Formula	Space group	Case	Functional	Remark	Result
Hf16Ni31CdAl16	I-43m	-	r2SCAN	-	formation energy per atom -0.60 eV/atom
BaSc2Hf4Se12	P-31m	-	HSE06	-	calculated bandgap 1.62 eV
orthorhombic La2Sr29O32	Cmmm	(011) slab	r2SCAN	-	surface energy 1.30 J/m2
triclinic Hf5Y2O13	P1	-	r2SCAN	-	V/N 11.9 A^3/atom
Ga2S3	I-42d	-	a fit to the RPA's screening (on r2SCAN's bands)	-	range-separation parameter 1.25 Å⁻¹
hexagonal AlScB4	P6/mmm	-	r2SCAN	-	ρ_calc 3.48 g/cm3; E_coh per atom 5.88 eV/atom; density of states at the Fermi energy 0.177 per eV per atom
triclinic NiMn11P23N	P1	-	r2SCAN	the magnetic order is undecided	net spin moment 0.12 μ_B/atom
monoclinic InRbAs	P2_1/c	-	HSE06	-	calculated minimum direct band gap 1.21 eV
tetragonal SnRbGeSiP3	I4/m	-	r2SCAN+rVV10	-	elongation of the equilibrium crystal shape 1.81; Wulff shape flatness 1; surface area fraction of the dominant form on the equilibrium crystal shape 66 %; average surface energy of the equilibrium crystal shape 0.38 J/m2; formation energy of a 5 nm nanoparticle -0.172 eV/atom; particle sphericity from the Wulff construction 0.85
La3GaN	Pm-3m	(210) surface	r2SCAN	-	surface energy 1.01 J/m2
tetragonal ordered Mg0.5Cd0.5S	I-42d	-	HSE06	-	V/N 25.2 A^3/atom
monoclinic MnC2H3PO6·2H2O	P2_1/c	-	r2SCAN+U+rVV10	the magnetic order is undecided	net spin moment 0.00 μ_B/atom
orthorhombic Pd3CaBa2O6	Fmmm	-	r2SCAN+rVV10	-	net spin moment 0.00 μ_B/atom
monoclinic SnZnCu2TeSe3	Cm	(20-1) slab	r2SCAN+rVV10	-	surface energy 0.54 J/m2
Ga3Sc2Y3O12 garnet	-	-	r2SCAN, with faces that a learned potential relaxed and DFT didn't	-	5 nm particle formation energy from slabs optimized with a machine learning potential rather than DFT -3.082 eV/atom
CdSnTe2	R-3m	-	r2SCAN	-	ρ_calc 6.69 g/cm3; decomposition energy (negative if stable) 87 meV atom⁻¹; E_coh per atom 2.55 eV/atom; density of states at the Fermi energy 0.19 per eV per atom
Ti3Ru6AlGe2	Immm	(011) surface	r2SCAN	-	surface energy 2.81 J/m2
cubic Pd6YSrB	F-43m	-	r2SCAN	-	net spin moment 0.00 μ_B/atom
trigonal Th2La2NaB	P-3m1	-	r2SCAN	the magnetic order is undecided	maximum local magnetic moment 0.10 μ_B; saturation magnetization 0.05 T; Fermi-level spin polarization magnitude 10 %
Li8Ge2TeSe7	Pm	-	derived from HSE06, and from the study of doping limits (r2SCAN+rVV10, against HSE06's band edges)	-	separation of the n-type and p-type Fermi-level pinning energies 1.23 eV
tetragonal Ir4Na3Si4	I4/mmm	-	r2SCAN	-	V/N 17.6 A^3/atom
orthorhombic Be2ZnRb2Te4	Ibam	-	HSE06	-	calculated minimum direct band gap 2.78 eV
monoclinic Ni4CuO5	C2/m	-	r2SCAN+U	-	net spin moment 0.00 μ_B/atom
hexagonal AlRe2Ti2C3	P6_3/mmc	-	r2SCAN	-	ρ_calc 9.73 g/cm3; decomposition energy (negative if stable) 87 meV atom⁻¹; E_coh per atom 6.88 eV/atom; density of states at the Fermi energy 0.39 per eV per atom